Computed values

[MACE-MPA-0 (machine-learned potential)] LiGaIr4O8 in F-43m: lowest zone-centre optic mode frequency (negative when imaginary) = 83.99 cm⁻¹
[PET-OMat-S (machine-learned potential)] GaAlSb2 in P3m1, (11-20) biaxial strain, ε = -3%: lowest zone-centre optic mode frequency (negative when imaginary) = 36.29 cm⁻¹
[r²SCAN] hcp Cu in P63/mmc: lowest zone-centre optic mode frequency (negative when imaginary) = 106.1 cm⁻¹
[rigid-ion Morse (force field)] MgScAlO4 in R3m: lowest zone-centre optic mode frequency (negative when imaginary) = 149.4 cm⁻¹
[MACE-MPA-0 (machine-learned potential)] ZrNbN2 in P-6m2, (0001) biaxial strain, ε = +0.5%: lowest zone-centre optic mode frequency (negative when imaginary) = 167.0 cm⁻¹
[PBE] Pb2ZrHfO6 in P4/mmm: lowest zone-centre optic mode frequency (negative when imaginary) = -134.9 cm⁻¹
[r²SCAN] w-BN in P63mc, +3% uniaxial strain along [0001], other dimensions held: lowest zone-centre optic mode frequency (negative when imaginary) = 479.5 cm⁻¹, direction-averaged optical dielectric constant = 4.521 [experimental value: unstrained BN (cubic): electronic permittivity 4.5 (polycrystal, 298 K, hot-pressed compact of crystallites, infrared reflectivity oscillator analysis)]
[SevenNet-l3i5 (machine-learned potential)] GeSb2S4 in I-4m2: lowest zone-centre optic mode frequency (negative when imaginary) = -174.0 cm⁻¹
[LDA] Al3SbAs2 in P3m1, +6.75% shear strain between [11-20] and [1-100]: lowest zone-centre optic mode frequency (negative when imaginary) = 51.80 cm⁻¹
[PBE+D3(BJ)] Sb2Te3 in R-3m, (0001) biaxial strain, ε = +1.5%: lowest zone-centre optic mode frequency (negative when imaginary) = 52.01 cm⁻¹
[PBEsol] zinc-blende CdS in F-43m, uniaxial [001] strain of -1%: lowest zone-centre optic mode frequency (negative when imaginary) = 233.2 cm⁻¹
[PBE] Zn4S2SeTe in P3m1: lowest zone-centre optic mode frequency (negative when imaginary) = 39.11 cm⁻¹
[PET-OMAD-S (machine-learned potential)] LaGaSe3 in Pm-3m: lowest zone-centre optic mode frequency (negative when imaginary) = -91.41 cm⁻¹
[r²SCAN] CoCl2, 2D form, uniaxially strained by +1.5% along a shortest lattice vector, transverse dimensions unchanged: lowest zone-centre optic mode frequency (negative when imaginary) = 156.6 cm⁻¹
[r²SCAN] Mg3Na2P2S in P4/mmm, -2.4% biaxial strain in the (001) plane: lowest zone-centre optic mode frequency (negative when imaginary) = 82.80 cm⁻¹
[r2SCAN+D3(BJ)] Sr2CaMoO6 in I4/m: lowest zone-centre optic mode frequency (negative when imaginary) = -77.76 cm⁻¹
[PET-OMAD-S (machine-learned potential)] LaIn2N3 in P-3m1: lowest zone-centre optic mode frequency (negative when imaginary) = 61.58 cm⁻¹
[PET-OMat-S (machine-learned potential)] IrCo3 in Pm-3m, lattice parameters set to TaCo3 values: lowest zone-centre optic mode frequency (negative when imaginary) = 125.2 cm⁻¹
[PBEsol] Ga6P4SbAs in Cm, lattice parameters set to In6P4SbAs values: lowest zone-centre optic mode frequency (negative when imaginary) = 70.72 cm⁻¹
[PET-MAD-S 1.6 (machine-learned potential)] Ge2BiSb3Se8 in C222: lowest zone-centre optic mode frequency (negative when imaginary) = -144.6 cm⁻¹
[LDA] NaTl-type LiZn in Fd-3m: lowest zone-centre optic mode frequency (negative when imaginary) = 176.9 cm⁻¹
[PBEsol] HfSe2, 2D form, lattice parameters set to HfS2 values: lowest zone-centre optic mode frequency (negative when imaginary) = 106.0 cm⁻¹
[PET-MAD-S 1.6 (machine-learned potential)] Sn2ZnH6 in I4/mmm: lowest zone-centre optic mode frequency (negative when imaginary) = -508.4 cm⁻¹
[PBE] Fe2CoSi in P4/mmm: lowest zone-centre optic mode frequency (negative when imaginary) = 157.8 cm⁻¹